First-principles data

crystal & space group & theory & result \\
\hline
Na$_4$CeAc$_3$S$_8$ & R$\bar{3}$m & r2SCAN+rVV10 & electron mass (in the ab plane) 9.2 m_e; electron mass (along c) 48 m_e \\
La$_7$BiSb$_2$N$_2$ & I4/mmm & r2SCAN+rVV10 & colour CIELAB (L*) 60; colour CIELAB (a*) -2; colour CIELAB (b*) -12; colour CIELAB (C*) 12 \\
chromium tantalate (CrTaO$_4$) & P2/c & r2SCAN+U & distance to the next valence band of its spin 0.13 eV \\
MoO(PO$_4$) & Cc & r2SCAN+U & elastic constant (C46) -1.7 GPa \\
Sr$_2$Au$_2$In & P4/mbm & DFT-r2SCAN & interband ε2 (0.5 eV) 51; interband ε2 (0.75 eV) 30; interband ε2 (1 eV) 23; interband ε2 (1.25 eV) 16; interband ε2 (1.5 eV) 11; interband ε2 (2 eV) 13 \\
Sc2PtCu & Fm-3m & DFT-r2SCAN & mean Bader charge (Sc) 1.60 e; mean Bader charge (Pt) -2.27 e; mean Bader charge (Cu) -0.94 e \\
TiVW & Imma & DFT-r2SCAN & states at the Fermi level per eV per atom of its element (Ti 3d) 2.01; states at the Fermi level per eV per atom of its element (V 3d) 1.41; states at the Fermi level per eV per atom of its element (W 5d) 0.43 \\
Ca$_2$IrZn$_6$ & P$\bar{3}$m1 & DFT-r2SCAN & plasma frequency 4.57 eV; rms Fermi velocity 6.54 ×10⁵ m/s; resistivity times mean free path 16.2 ×10⁻¹⁶ Ω m²; lowest plasma frequency 4.45 eV; highest plasma frequency 4.79 eV; resistivity times mean free path along best axis 15.2 ×10⁻¹⁶ Ω m² \\
Cu$_2$Fe$_3$Ti(PO$_4$)$_6$ & P1 & r2SCAN+U & mean Bader basin volume (Cu) 10.5 Å³; mean Bader basin volume (Fe) 7.4 Å³; mean Bader basin volume (Ti) 6.8 Å³; mean Bader basin volume (P) 2.8 Å³; mean Bader basin volume (O) 15.0 Å³ \\
Sr$_5$Au$_2$Ga & I4/mcm & DFT-r2SCAN & plasma frequency 2.21 eV; rms Fermi velocity 3.24 ×10⁵ m/s; resistivity times mean free path 34.7 ×10⁻¹⁶ Ω m²; lowest plasma frequency 2.05 eV; highest plasma frequency 2.28 eV; resistivity times mean free path along best axis 32.2 ×10⁻¹⁶ Ω m² \\
GdTa$_3$O$_9$ & Pnma & DFT-r2SCAN & nearest neighbours (Ta–O) 1.93 Å; nearest neighbours (Gd–O) 2.39 Å \\
PtAgAu$_3$ & C2/c & DFT-r2SCAN & field gradient Vzz (Ag) -1.94 ×10²¹ V/m²; field gradient's asymmetry (Ag) 0.46 \\